crystal, space group, system, method, remark, result
trigonal In2Al19Ga3Sb24, "P31m, trigonal", middle pair, r²SCAN+D3(BJ)-ATM, -, theoretical largest energy gap near the Fermi level 0.842 eV; theoretical HOMO-LUMO gap 0.842 eV
CrIr, P4/mmm, "(101) surface, 10.7 Å film", WC, doubtful, magnetic moment per atom 0.15 Bohr magnetons per atom